DFT results

Task: estimate the PET-MAD-S 1.6 (machine-learned potential) result for Ba$_3$La (P4/mmm, #123).
Answer: energy of formation 0.13 eV/atom

Task: estimate the r²SCAN result for ordered Cd$_{0.6}$Zn$_{0.4}$Se$_{0.4}$Te$_{0.6}$ (Imm2, #44) (-2% isotropic strain within the (010) plane).
Answer: lowest optical phonon at the zone centre (negative if imaginary) 25.17 cm⁻¹

Q: What does GGA-PBEsol give for AlB$_7$P$_8$ (P3m1, #156)?
A: The Vickers hardness (empirical estimate) is 19.16 GPa, the longitudinal speed of sound in a polycrystal is 10.52 km/s, the transverse speed of sound in a polycrystal is 6.626 km/s and the elastic Debye temperature is 933.5 K.

Task: estimate the RPA@r2SCAN result for Pt$_4$Sn (I4/m, #87).
Answer: energy of formation -0.26 eV/atom

Task: estimate the r²SCAN result for ordered Mg$_{0.25}$Cd$_{0.25}$Hg$_{0.5}$Te (P-42m, #111).
Answer: hole mass (harmonic mean over directions) 0.165 m_e, highest zone-centre vibration of the computed cell 244.2 cm⁻¹ and energy of mixing from MgCd3Te4 and MgHg3Te4 in the P-43m structure 1.644 meV/atom

Q: What does MACE-MPA-0+D3(BJ) (machine-learned potential) give for CaPbCdO$_2$I$_2$ (Cm, #8)?
A: The shear modulus (Hill average) is 16.05 GPa, the Young's modulus (Hill average) is 41.57 GPa, the highest zone-centre vibration of the computed cell is 463.9 cm⁻¹, the Poisson's ratio (Hill average) is 0.295, the longitudinal speed of sound in a polycrystal is 2.975 km/s and the transverse speed of sound in a polycrystal is 1.604 km/s.

Q: What does r2SCAN+D4 give for CH$_4$ (I-43m, #217) (at a pressure of 1 GPa) (remark: doubtful: the pseudopotential, basis or grid may have caused an error)?
A: The volume is 7.8 Å³/atom.

Q: What does optPBE-vdW give for TaRuN (P4/nmm, #129)?
A: The energy of formation is -0.64 eV/atom.

Task: estimate the GGA-PBEsol result for ordered In$_{0.25}$Al$_{0.75}$As$_{0.5}$Sb$_{0.5}$ (R3m, #160) (at a pressure of 3 GPa).
Answer: lowest optical phonon at the zone centre (negative if imaginary) 36.20 cm⁻¹

Q: What does r²SCAN give for Zn5S2Se2Te (R3m)?
A: The mean electron mass is 0.16 m_e.

Q: What does r²SCAN give for K$_3$NbS$_4$ (I-43m, #217)?
A: The mean electron mass is 1.08 m_e.

Task: estimate the GGA-PBEsol result for In$_2$Ga$_2$N$_3$Sb (R3m, #160) (at a pressure of 8 GPa) (remark: without LO-TO splitting).
Answer: top optical phonon 665 cm-1